r²SCAN+rVV10 with HSE06 band edges gives Pnma CaSnO3(010) on Fm-3m CaS(100) a valence-band edge of CaSnO₃ above that of CaS of -1.61 eV and a conduction-band edge of CaSnO₃ above that of CaS of -0.793 eV.
r²SCAN+rVV10 with HSE06 band edges gives Fm-3m NaF(100) on R-3c Ga2O3(01-12) a valence-band edge of NaF above that of Ga₂O₃ of -2.38 eV and a conduction-band edge of NaF above that of Ga₂O₃ of 1.82 eV.